copper sulfide CuS [F-43m] by DFT-PBEsol => mean density of states in a window of roughly ±0.2 eV centred on EF 0.785 states/eV per atom, mean Fermi velocity ⟨vF⟩ 5.125 10⁵ m/s
Ta2HfW3 [Cmmm] by optB88-vdW => mean density of states in a window of roughly ±0.2 eV centred on EF 0.953 states/eV per atom